DFT results

Q: What does r2SCAN+D3(BJ) give for orthorhombic BaGeAsP (space group I212121, No. 24) (remark: doubtful: it includes the strain energy of another functional's geometry)?
A: The E_mix (ref. BaGeP2 and BaGeAs2, both I-42d) is 5.608 meV atom⁻¹.